First-principles data

Measurements on unstrained SiO2 (β-quartz, P6222) find a = 5.01, c = 5.47 Å (high-temperature phase) and a density of 2.53 g/cm³. At the DFT-PBEsol level, β-quartz SiO2 (under biaxial strain of +1.5% in the (10-10) plane) shows a lattice constant c of 5.646 Å, a density of 2.371 g/cm³, a mean distance to the nearest neighbour of 1.622 Å, a shortest distance from O to its first shell of neighbours of 1.620 Å, a longest distance from O to its first shell of neighbours of 1.626 Å and a strain normal to the (10-10) plane of -1.572 %.
According to DFT-r2SCAN, HgBaAsF [P4/nmm] (remark: doubtful) has a lattice constant c of 9.310 Å.
At the DFT-PBE level, MnCuSb [I-4m2] (under biaxial strain of -1% in the (100) plane) shows a lattice constant c of 5.993 Å, a density of 7.150 g/cm³, a mean distance to the nearest neighbour of 2.618 Å, a shortest distance from Cu to its first shell of neighbours of 2.618 Å, a longest distance from Cu to its first shell of neighbours of 2.636 Å and a strain normal to the (100) plane of 0.824 %.
According to DFT-r2SCAN, Al2RuWTi [I4mm] (uniaxial strain ∥ [100]: +1%) has a lattice constant c of 15.17 Å, a density of 8.685 g/cm³, a mean distance to the nearest neighbour of 2.635 Å, a shortest distance from W to its first shell of neighbours of 2.671 Å, a longest distance from W to its first shell of neighbours of 3.194 Å and a mean transverse strain of -0.407 %.
According to rev-vdW-DF2, CrS2 [I-42d] has a lattice constant c of 9.809 Å.
At the DFT-PBE level, ordered In0.5Ga0.5N [P-4m2] (uniaxial strain ∥ [100]: -1%) shows a lattice constant c of 4.872 Å, a density of 6.410 g/cm³, a mean distance to the nearest neighbour of 2.036 Å, a shortest distance from N to its first shell of neighbours of 1.992 Å, a longest distance from N to its first shell of neighbours of 2.164 Å and a mean transverse strain of 0.267 %.
According to DFT-PBE, ordered Sn0.75Si0.25O2 [R-3] (under biaxial strain of +1.5% in the (10-10) plane) has a lattice constant c of 9.050 Å, a density of 6.660 g/cm³, a mean distance to the nearest neighbour of 1.926 Å, a shortest distance from Si to its first shell of neighbours of 1.839 Å, a longest distance from Si to its first shell of neighbours of 1.877 Å and a strain normal to the (10-10) plane of -1.046 %.
In the lab, unstrained FeBiO3 (R3c) shows a density of 8.38 g/cm³ (bulk). In the lab, unstrained FeBiO3 (rhombohedral R3c) shows a = 5.58, c = 13.874 Å (powder, XRD Rietveld). At the DFT-PBEsol level, α-FeBiO3 (uniaxial strain ∥ [1-100]: -3%) shows a lattice constant c of 13.73 Å, a density of 8.629 g/cm³, a mean distance to the nearest neighbour of 1.999 Å, a shortest distance from Bi to its first shell of neighbours of 2.282 Å, a longest distance from Bi to its first shell of neighbours of 2.487 Å and a mean transverse strain of 1.287 %.